With HSE06 ΔSCF on r2SCAN+rVV10 geometries, we obtain for an Al atom (in C2H6Al; bonded to 2 C, and to 2 O of the surface) of reacted AlMe3 (split into C2H6Al (on Al and O) and CH3 (on Al)) on OH-terminated α-Al<sub>2</sub>O<sub>3</sub>(1-102) with terminal and bridging OH densities of 4.1 and 4.1 nm⁻², respectively (coverage 0.82 × 10¹⁴ cm⁻²) (remark: its lab check passed, but had no case like this; other products may be lower) a XPS chemical shift of Al 2p3/2 from the substrate component of 0.15 eV.
Calculations on a surface Al atom (bonded to 3 N, and to N of the adsorbate; level with the adsorbate-free surface's top heavy atom) beside reacted SiH3(NMe2) (split into C2H8NSi (on Al and N) and H (on Al)) on clean (10-10) surface of AlN (coverage 1.08 × 10¹⁴ cm⁻²) with PBEsol ΔSCF on r2SCAN+rVV10 geometries (remark: its lab check passed, but had no case like this; other products may be lower) yield a XPS chemical shift of Al 2p3/2 from the substrate component of 0.22 eV.